First-principles data

Q: What does LDA give for a (100) surface slab of ordered PtGe0.5Si0.5 (≈7-Å-thick layer, indices in the ordered crystal's lattice basis)?
A: The work function is 5.06 eV.

Q: What does PBEsol give for the (010) surface of SrCuFeO3 (Amm2, no. 38) (3.9 Å thick film)?
A: The work function is 3.95 eV.